First-principles data

intermetallic V2Ni8Rh [C2/m, no. 12]
functional: r2SCAN
remark: metallic, and in good metals electrons carry most of the heat
bulk over shear modulus: 2.17
longitudinal sound speed: 6.37 km/s
transverse sound speed: 3.41 km/s
mean sound speed: 3.80 km/s
Debye temperature: 507 K
minimum lattice thermal conductivity: 1.5 W/(m K)

SrPd6Ge4 (strontium palladium germanide) [P-6m2, no. 187]
functional: r2SCAN
remark: metallic, and in good metals electrons carry most of the heat
bulk over shear modulus: 3.38
longitudinal sound speed: 4.55 km/s
transverse sound speed: 2.10 km/s
mean sound speed: 2.36 km/s
Debye temperature: 274 K
minimum lattice thermal conductivity: 0.74 W/(m K)

K4Cu3Cl10 (potassium copper chloride) [I4/mmm, no. 139]
functional: r2SCAN
remark: metallic, and in good metals electrons carry most of the heat
bulk over shear modulus: 2.36
longitudinal sound speed: 4.25 km/s
transverse sound speed: 2.21 km/s
mean sound speed: 2.47 km/s
Debye temperature: 257 K
minimum lattice thermal conductivity: 0.59 W/(m K)

intermetallic ScCrPd6 [P4/mmm, no. 123]
functional: r2SCAN
remark: metallic, and in good metals electrons carry most of the heat
bulk over shear modulus: 2.80
longitudinal sound speed: 4.88 km/s
transverse sound speed: 2.40 km/s
mean sound speed: 2.69 km/s
Debye temperature: 323 K
minimum lattice thermal conductivity: 0.87 W/(m K)

Li5ReO6 (lithium rhenium oxide) [C2/m, no. 12]
functional: r2SCAN
bulk over shear modulus: 1.35
longitudinal sound speed: 6.02 km/s
transverse sound speed: 3.68 km/s
mean sound speed: 4.06 km/s
Debye temperature: 591 K
minimum lattice thermal conductivity: 1.8 W/(m K)

V2Rh5Pt [Amm2]
functional: r2SCAN
remark: metallic, and in good metals electrons carry most of the heat
bulk over shear modulus: 2.10
longitudinal sound speed: 6.07 km/s
transverse sound speed: 3.28 km/s
mean sound speed: 3.66 km/s
Debye temperature: 456 K
minimum lattice thermal conductivity: 1.2 W/(m K)

LaCuGeN [P4/nmm, no. 129]
functional: r2SCAN
remark: metallic, and in good metals electrons carry most of the heat
bulk over shear modulus: 1.88
longitudinal sound speed: 5.32 km/s
transverse sound speed: 2.97 km/s
mean sound speed: 3.30 km/s
Debye temperature: 386 K
minimum lattice thermal conductivity: 0.96 W/(m K)

NbRuPtZn [I-4m2]
functional: r2SCAN
remark: metallic, and in good metals electrons carry most of the heat
bulk over shear modulus: 2.85
longitudinal sound speed: 5.21 km/s
transverse sound speed: 2.55 km/s
mean sound speed: 2.86 km/s
Debye temperature: 346 K
minimum lattice thermal conductivity: 0.95 W/(m K)